First-principles data

cubic Ag7KBr12 (Im-3, no. 204)
functional: r2SCAN+rVV10
net moment: 0.05 μB per atom

CaNi4O8 (R-3m)
functional: r2SCAN+U
gap slope with pressure: -14.0 meV/GPa
theoretical gap slope with log volume: 1.39 eV
theoretical least direct gap slope with log volume: 1.39 eV
log moment slope with log volume: -0.13
hydrostatic bulk modulus: 99.0 GPa